Simulation summary

According to rev-vdW-DF2, the band of the Si-O stretch of OH bonded to Si (mixed with the bend of OH bonded to Si; motion of the slab's own bonds; the lower in wavenumber of 2 such; one mode per cell) at the reacting site after the step O-H* + MoOCl4 → O-MoOCl3* + HCl on Q³ α-cristobalite SiO2(101) surface (4.9 SiOH nm⁻²) (cell area 1.6 nm²) (remark: such values missed their lab check in r2SCAN+rVV10; the product may have lower forms; less sure, as it couples to atoms that were held) has a harmonic frequency of 849 cm^-1. At the r2SCAN+rVV10 level, the band of the rock of CH3 bonded to C (mixed with the C-C stretch of CH3 bonded to C; N-C stretch of CH3 bonded to N; the 3rd highest in wavenumber of 4 such; 2 modes per cell) at the reacting site after the step Hf(NEtMe)4 → Hf(NEtMe)3* + NEtMe* on bare Si(100), with buckled dimers (p(2×2)) (1.2 nm² cell) (remark: the product may have lower forms) shows a harmonic vibrational frequency (intensity-weighted average) of 1015 cm^-1. At the rev-vdW-DF2 level, the band of the skeletal bend at CH bonded to two C (mixed with the C-C stretch of CH bonded to two C; bend of CH bonded to two C; the highest in wavenumber of 3 such; one mode per cell) at the reacting site after the step OH* + aniline → NHPh* + H2O on hydroxylated monoclinic HfO2(-111), with 2.3 terminal OH and 2.3 bridging OH per nm² (1.3 nm² cell) (remark: such values missed their lab check in r2SCAN+rVV10; the product may have lower forms) shows a harmonic frequency of 828 cm^-1. According to rev-vdW-DF2, the band of the wag of NH2 bonded to two Si (one mode per cell) at the reacting site before the step N-MoF5* + NH3 → N-MoF4(NH2)* + HF (earlier: MoF6 binds at N-H and loses F as HF; one surface proton had also moved) on β-Si3N4(0001) with 6.0 NH2/nm² and 6.0 NH/nm² (cell area 1.5 nm²) (remark: such values missed their lab check in r2SCAN+rVV10) has a harmonic frequency of 1236 cm^-1.